According to harmonic transition-state theory on optB88-vdW//rev-vdW-DF2, the reaction RhCp(CO)2* → Rh(cyclo[CCHCHCHCH])(CO)2* + H* on Rh(111) precovered with 1.9 (Cp) per nm² (1.57 nm² cell) (remark: the same calculation in rev-vdW-DF2 missed its lab check on clean surfaces' barriers; may be too fast, as any rise to the separated fragments isn't counted) has a decadic logarithm of the forward rate coefficient in s⁻¹ at 200 °C of 5.4, a decadic logarithm of the forward rate coefficient in s⁻¹ at 300 °C of 6.7, a decadic logarithm of the forward rate coefficient in s⁻¹ at 400 °C of 7.6 and a log10 of the reactive sticking probability at 300 °C, assuming no blocking by the layer of 0.0.
At the harmonic transition-state theory on r2SCAN+rVV10//rev-vdW-DF2 level, SiI2OC(CH3)(CHC(CH3)(O))(ads) → acac(ads) + SiI2(ads) on CoSi(100) (Co/Si-terminated) (acac: acetylacetonate) (remark: the same calculation in rev-vdW-DF2 missed its lab check on barriers; an adsorbate has partly split; the barrier may be too low, as DFT didn't follow the whole path; the slab's lower magnetic state isn't used) shows a decadic logarithm of the forward rate coefficient in s⁻¹ at 200 °C of 5.1, a decadic logarithm of the forward rate coefficient in s⁻¹ at 300 °C of 6.3 and a decadic logarithm of the forward rate coefficient in s⁻¹ at 400 °C of 7.2.
According to DFT (r2SCAN), an O atom (bonded to 1 In and 3 Zn; 3.33 Å from the defect) at an O vacancy (charge 0; the missing O was bonded to 2 In, 1 Ga and 1 Zn; nearest metals Ga at 1.6 Å, In at 1.8 Å, Zn at 2.3 Å, In at 2.7 Å and In at 3.5 Å) in amorphous phase of In-Ga-Zn-O with 5:1:6 cation stoichiometry (remark: such values missed their lab check; a learned potential made the glass) has a ¹⁷O QCC (C_Q) of 2.37 MHz and a quadrupole asymmetry parameter η of 0.86.
According to r2SCAN+rVV10, the etch step *Zn + *OH + HF(g) → *Zn-F + H2O(g) (HF turning OH into H2O) on hydroxylated wurtzite ZnO(0001), with 5.6 bridging OH per nm² (1.08 nm² cell) (remark: the polar slab has an unscreened field) has a change in zero-point energy from the separated reactants to the separated products of 0.03 eV.
At the r2SCAN+rVV10 level, the etch step (*Si)2(*SiH)CH + HCl(g) → (*Si)2CH2 + *SiHCl (HCl breaking the C-Si dimer bond; C in place of the reacting Si atom) on (100) silicon with a 2×1 dimer reconstruction and every dimer atom singly H-terminated (1.18 nm² cell) shows a ZPE correction to the activation energy from the adsorbed state of -0.07 eV, a zero-point energy difference, transition state minus isolated reactants of -0.04 eV, a ΔE_ZPE of adsorption into the pre-reaction state of 0.03 eV and a zero-point energy difference, product minus isolated reactants of 0.14 eV.
According to r2SCAN+rVV10, the Mo/o-Hf0.5Zr0.5O2/Mo stack in short circuit ((001)-oriented Pca2_1 film, (110)-oriented metal) (8 cation planes thick, ordered alloy, bcc Mo strained to fit the film, abrupt single-domain model, polarization counted from cubic fluorite, polarized from bottom to top, with one O vacancy between cation planes 4 and 5 from the bottom, on a site that is threefold in the bulk, one per 79 Å², neutral cell, planes counted from the interface that the polarization points away from) (remark: not checked against measurements) has a mean cation Bader charge q_Bader in cation plane 1 of 2.44 e, a mean cation Bader charge q_Bader in cation plane 2 of 2.67 e, a mean cation Bader charge q_Bader in cation plane 3 of 2.67 e, a mean cation Bader charge q_Bader in cation plane 4 of 2.54 e, a mean cation Bader charge q_Bader in cation plane 5 of 2.62 e and a mean cation Bader charge q_Bader in cation plane 6 of 2.67 e.
At the LC-ωPBE-D3(BJ)/SMD//B3LYP-D4 with no outer waters level, the reaction [TaO(OH)3(H2O)2] + C2H4O2 ⇌ [Ta(C2H3O2)(OH)4(H2O)] + H2O in aqueous solution (ligand, in any protonation state: acetate) (remark: not checked against measurements, and ωB97M-V/SMD's mean absolute error on binding constants is 8.1 log units) shows a decadic logarithm of Keq at 25 °C of 5.2.
According to HSE06 on r2SCAN+rVV10 geometries, a free-standing (011) film of 4 cation layers cut from polar orthorhombic (Pca21) HfO2 (polar axis c, with 1 × (OH⁻ added on the positive face and H⁺ added on the negative face) per 37 Å² cell) (remark: not checked against measurements; sensitive to the arrangement of H; the k-mesh can miss a band edge) has an ionisation energy EI on the P+ side of 7.81 eV, an ionization energy of the negative polar surface of 6.52 eV, an E_vac − E_CBM at the positive polar face of 2.60 eV, a χ (P⁻ surface) of 1.31 eV and a calculated VBM–CBM gap (counting any surface states) of 5.22 eV.
At the DFT (PBEsol) level, a suspended (100)-oriented film, 1.27 nm in thickness, of AlCo (No. 221) (9 atomic layers, both faces Al-terminated, 300 K, current along [010]) (remark: not checked against measurements) shows a ballistic conductance per unit width G/W of 10.3 G₀/nm, an area-normalized ballistic conductance of 0.627 ×10¹⁵ S/m², an area-normalized ballistic conductance relative to bulk of 1.29, a σ/σ_bulk in the constant relaxation time approximation with τ = τ_bulk of 1.26 and a ratio of majority-spin to total ballistic conductance of 71 %.
At the PBE0-D3(BJ)/SMD//B3LYP-D4 with no outer waters and a literature proton hydration energy level, the aqueous equilibrium [CeF2(H2O)6]⁺ ⇌ [CeF2(OH)(H2O)2] + 3 H2O + H⁺ (remark: the same calculation in ωB97M-V/SMD missed its lab check; the method's mean absolute error on like measurements is 4.1 log units) shows a pK_a at 25 °C of 10.4.
At the LAK on r2SCAN geometries level, an O atom (bonded to 2 Ga and 1 Zn at 1.84 to 1.91 Å) in InGaZnO4 (amorphous, quench rate = 270 K/ps) (defect-free, quenched sample 3) (remark: such values missed their lab check; a learned potential made the glass) shows a ¹⁷O QCC (C_Q) of 4.25 MHz.
At the r2SCAN+rVV10 level, SOCl2/NiAl(110), clean surface (coverage 1.08 per nm², reacted: split into SO (on Al and Ni) and 2 × Cl (on Al and Ni), 2 S-Cl bonds opened) (remark: this method missed its lab check; other products may be lower) shows a reactive adsorption energy E_ads vs. gas-phase adsorbate (more negative = stronger binding) of -5.06 eV.
According to DFT (r2SCAN), a Ga atom (bonded to 4 O; 3.42 Å from the defect) at interstitial H (charge -1; as H on metal; nearest metals Ga at 1.5 Å, Ga at 2.8 Å, Ga at 3.1 Å, Ga at 3.3 Å and In at 3.4 Å) in amorphous InGaO_x (In/Ga = 1/5) (remark: not checked against measurements; a learned potential made the glass; usually not the lowest form at this charge; without the cell's charged background, about 0.2 eV higher per unit of positive charge; with the core hole its sign may differ) has an initial-state ΔBE(Ga 1s) vs. the Ga mean in the defect-free film of -0.29 eV and an initial-state chemical shift of the Ga 1s XPS binding energy from the same atom's defect-free value of -0.09 eV.
According to r2SCAN with HSE06 band edges, the Mo_Ti defect in cubic perovskite TiSrO3 (remark: less sure for a partly filled d or f shell; a charge may not be stable; the host's gap is unsure) has a (0/1-) charge transition level above the VBM of 2.86 eV and a (0/1-) charge transition level below the CBM of 0.47 eV.
According to r2SCAN+rVV10, the band of the twist of NH2 bonded to two Si (mixed with the Mo-N stretch of N bonded to Mo and Si; the higher in wavenumber of 2 such; one mode per cell) at the reacting site after the step N-H* + MoF6 → N-MoF5* + HF on β-phase Si3N4 (0001) surface with areal densities of 6.0 NH2/nm² and 6.0 NH/nm² (1.5 nm² cell) (remark: the product may have lower forms) has a weight of the assigned motion in the band of 55 %.
According to ωB97M-V/SMD//B3LYP-D4, SiH2(GeH3)-H + HF (Si-H cleavage in water, SiGe cluster model) (3 further explicit waters, etchant at 1 mol/L, associative path) (remark: this method missed its lab check) has a gas-phase electronic contribution to ΔG‡ at 25 °C of 81.9 kJ/mol, a continuum solvation contribution to the Gibbs energy of activation at 25 °C of -37.5 kJ/mol, a ZPE correction to the activation free energy at 25 °C of -4.4 kJ/mol, a thermal enthalpy contribution to the Gibbs free energy of activation at 25 °C of 2.4 kJ/mol and an entropy correction (-TΔS) to the Gibbs activation energy at 25 °C of 40.9 kJ/mol.
At the DFT (PBEsol) level, migration of oxygen in the plane of the coincidence interface between Cu(111) and the Ti-terminated (111) face of TiN (matched at 4:3 surface cells, rotated by 30°, TiN strained by -2.4% and -2.4%) (remark: the same calculation in r2SCAN missed its lab check; an idealized interface) shows an Em of interstitial O along [-101] of 0.75 eV and an Em of interstitial O along [1-21] of 0.75 eV.
At the scalar-relativistic CCSD(T) level, a free pair of neutral chlorine and rhodium atoms (lowest electronic state found, relative to the separate atoms) (remark: not checked against measurements) shows a pair potential V(r) at r = 1.3 Å of 23.67 eV, a pair potential V(r) at r = 1.4 Å of 13.70 eV, a pair potential V(r) at r = 1.5 Å of 7.228 eV, a pair potential V(r) at r = 1.6 Å of 3.036 eV, a pair potential V(r) at r = 1.8 Å of -1.337 eV and a pair potential V(r) at r = 2 Å of -2.908 eV.
At the harmonic transition-state theory on optB88-vdW//rev-vdW-DF2 level, decomposition of adsorbed CHNH2 to adsorbed NH2 and adsorbed CH on Ir(111) with 9.7 preadsorbed F atoms per nm² (1.03 nm² cell) (remark: the same calculation in rev-vdW-DF2 missed its lab check on clean surfaces' barriers) shows a decadic logarithm of the forward rate coefficient in s⁻¹ at 200 °C of -0.4, a decadic logarithm of the forward rate coefficient in s⁻¹ at 300 °C of 2.1, a decadic logarithm of the forward rate coefficient in s⁻¹ at 400 °C of 3.8 and a log10(k_rev/s⁻¹) at 300 °C, per site at unit coverages of 4.8.
At the PBE0-D3(BJ) on r2SCAN+rVV10 geometries level, the reaction Si-H + H2 → Si-H + H2 of one molecule with one Si-H bond in hydrogenated amorphous silicon, with 10% H (modelled as H12Si108) (at one 1.5 Å bond picked as typical, with the attacked Si bonded to H at 1.50, Si at 2.38, Si at 2.39 and Si at 2.41 Å, and the leaving H to 1 Si) (remark: a learned potential made the glass) shows a calculated zone-center band gap of the bare supercell before adding the molecule of 2.23 eV, a calculated reactant-state energy gap of the cell at the Gamma point (molecule alongside) of 2.23 eV, a calculated Eg(Γ) at the transition state of 2.18 eV and a calculated cell bandgap at the Γ point after the reaction of 2.23 eV.
At the DFT (r2SCAN) level, wz-AlN with a cation-site In concentration of 8.33% ((0001) film at -3% biaxial strain, one quasi-random Al44In4N48 cell) (remark: not checked against measurements) shows a basal-plane static dielectric constant at fixed strain of 7.65 and a static dielectric constant along c at fixed strain of 9.01.
According to ωB97M-V//ωB97X-D3(BJ), the gas-phase dissociative electron attachment e⁻ + TaOI2 → TaI2⁻ + O (remark: not checked against measurements; a ground state's spin is unsure) has a minimum energy thermochemically required for the reaction at 0 K of 6.05 eV.
According to RPBE//rev-vdW-DF2, the Al2Pt (100) surface (No. 225) (outer planes as cut: Al2/Pt/Al2/Pt at depths of 0.0/1.5/3.0/4.4 Å) (remark: not checked against measurements) has a surface energy γ (at mid-range chemical potentials) of 1.44 J/m^2.
According to TASK, an N vacancy near the interface of SiO2 on Si3N4 (3.1 Å into the amorphous Si3N4 from interface 1, at a site bonded to 3 Si) (remark: one site in one model; a metastable level in HSE06; a nearby site is lower; a lower state of another sort isn't counted; not converged with the cell's size; the same calculation in HSE06 missed its lab check) has an ε(-2/-3) − E_VBM, a-Si3N4 of 2.18 eV.